Formula & Space group & System & Theory & Remark & Result & experimental value \\
\hline
RbK2I3 & Immm & Sr substituting for K, 1 in 10 & HSE06 & - & calculated widest band gap in the vicinity of the Fermi level 4.601 eV; calculated electronic gap between occupied and empty levels 0.000 eV & - \\
Rh$_4$ZrHfMg$_2$ & P4/mmm & point defect $\mathrm{Ti_{Hf}}$, site fraction 1/4 & r²SCAN & - & mean density of states in a window of roughly ±0.4 eV centred on E$_F$ 0.284 states/eV per atom & - \\
SrAg6F8 & R-3 & Br substituting for F (7-fold site), 1 in 16 & HSE06 & - & calculated widest band gap in the vicinity of the Fermi level 2.241 eV; calculated electronic gap between occupied and empty levels 2.241 eV & - \\
B3 AlSb & - & point defect $\mathrm{Ta_{Al}}$, site fraction 1/27 & r2SCAN+D3(BJ)-ATM & - & energy of substitution 2.89 eV & - \\
TlScGeCl$_6$ & - & (11$\bar{2}$0) slab, with a thickness of about 10 Å, orientation given in the ordered crystal's own axes & HSE06 & - & calculated lowest direct band-gap energy E$_{dir}$ 4.217 eV & - \\
HfIrGe & P63mc & - & GGA-PBEsol & - & minimum optical phonon frequency ω$_{min}$ at the Γ point (imaginary modes negative) 85.98 cm⁻¹ & - \\
In$_3$BiSb$_2$Te$_9$ & Cm & freestanding sheet, 1 monolayer & BEEF-vdW & doubtful & IP 5.38 eV & - \\
Cr$_2$MnAg$_2$S$_6$ & C2/m & - & PBEsol+SOC & - & net magnetic moment μ 0.82 Bohr magnetons per atom & - \\
AlMg$_5$Ca$_6$ & C2/m & - & r²SCAN & - & mean density of states in a window of roughly ±0.4 eV centred on E$_F$ 0.674 states/eV per atom & - \\
half-Heusler HfIrSb & F-43m & - & HISS & - & calculated widest band gap in the vicinity of the Fermi level 1.852 eV; calculated electronic gap between occupied and empty levels 1.852 eV & - \\
Sr3TaAl2O9 & P-3m1 & - & r2SCAN+SOC & - & mean density of states in a window of roughly ±0.4 eV centred on E$_F$ 0.344 states/eV per atom & - \\
ZnAu$_2$Ca$_2$ & - & (100) slab, with a thickness of about 11 Å, orientation given in the ordered crystal's own axes & LDA & - & calculated bandgap 0.00 eV & - \\
MoZr$_2$Si$_2$ & P4/mbm & neutral point defect $\mathrm{V_{Mo}}$, 30-atom cell, μ$_i$ = μ$_i$(pure element) & GGA-PBEsol & - & E$_{form}$ 2.53 eV & - \\
HfTaGe & P4/nmm & (100) surface, 9.5 Å film & r²SCAN & - & surface energy 2.45 J m-2 & - \\
ilmenite TiNiO$_3$ & R$\bar{3}$ & - & r2SCAN+rVV10 & not the ground state & largest single-site spin moment (m$_{max}$) 1.659 Bohr magnetons & ordered moment 2.3 μB (for Ni, neutron diffraction) \\
RhRu$_3$Zr$_4$ & Amm2 & - & PET-OMAD-S (machine-learned potential) & doubtful: the cell is unstable against strain in DFT & VRH shear modulus G 39.46 GPa; VRH Young's modulus 110.1 GPa; polycrystalline Poisson's ratio ν (Hill average) 0.394; longitudinal sound velocity v$_l$ (polycrystalline) 4.937 km s⁻¹; speed of sound (shear waves, polycrystal) 2.062 km s⁻¹; Θ$_D$ (elastic) 268.8 K & - \\
Mo$_2$TiSe$_2$Te$_4$ & P3m1 & neutral point defect $\mathrm{V_{Mo}}$ (site 2 of 2), cell size N$_{atoms}$ = 36 & LDA & doubtful & total magnetization of the cell 0.208 Bohr magnetons; largest single-site spin moment (m$_{max}$) 0.072 Bohr magnetons & - \\
IrCuS$_2$(100) & P2$_1$/m & 11.8-Å-thick slab & vdW-DF2 & doubtful: it includes the strain energy of another functional's geometry & surface energy 0.63 J m-2 & - \\
WNbS$_3$Se & P3m1 & neutral point defect $\mathrm{V_{S}}$ (site 1 of 6), 48-atom cell, μ$_i$ = μ$_i$(pure element) & MS-PBEl & doubtful: it includes the strain energy of another functional's geometry & E$_{form}$ 3.29 eV & - \\
Al$_3$LaSi & I4mm & neutral point defect $\mathrm{V_{La}}$, 25-atom cell, μ$_i$ = μ$_i$(pure element) & AM05 & doubtful: it includes the strain energy of another functional's geometry & E$_{form}$ 3.48 eV & - \\
NiTa2O6 & P42/mnm & Mo substituting for Ni, 1 in 4 & HISS & - & calculated widest band gap in the vicinity of the Fermi level 2.348 eV; calculated electronic gap between occupied and empty levels 0.000 eV; total magnetization of the cell 8 Bohr magnetons; largest single-site spin moment (m$_{max}$) 1.953 Bohr magnetons & - \\
In4Bi3 & R-3 & neutral C interstitial, 28-atom cell, In-rich & r²SCAN & - & E$_{form}$ 2.71 eV & - \\
Cu$_2$Y$_2$O$_5$ & C2/m & - & PBEsol+DMFT & doubtful: the run may have ended in a false, metastable or unconverged electronic or spin state & largest paramagnetic-state d-shell local moment at long times 0.539 Bohr magnetons; maximum equal-time d-shell moment 0.868 Bohr magnetons; quasiparticle mass enhancement 5.373 & - \\
PbSn4SeTe4 & I4/mmm & (100) surface, 4.4 Å film & rev-vdW-DF2 & - & IP 4.73 eV & - \\